quartz (silica) (P3121), (0001) surface, thickness t = 12.7 Å by SevenNet-0 (machine-learned potential) => surface energy σ 2.20 J/m2; vs observed: SiO2 (quartz, P3121): mean surface energy = 0.78 J/m² (powder)
yttrium niobate (100) (P21), thickness t = 15.3 Å by SevenNet-0 (machine-learned potential) => surface energy σ 0.85 J/m2